## 4H-carborundum (P6$_{3}$mc), lead-for-silicon substitution, 4H polytype, hexagonal Si site, neutral charge state, orientationally averaged
PBEsol (partly with r2SCAN force constants) + T-matrix and Boltzmann transport results
remark: the same calculation in r2SCAN missed its lab check; from a small supercell, whose images affect the defect strongly
lattice thermal conductivity at 300 K (1e17 defects/cm³): 418 W/(m K)
lattice thermal conductivity at 300 K (1e18 defects/cm³): 382 W/(m K)
lattice thermal conductivity at 300 K (1e19 defects/cm³): 281 W/(m K)
lattice thermal conductivity at 300 K (1e20 defects/cm³): 130 W/(m K)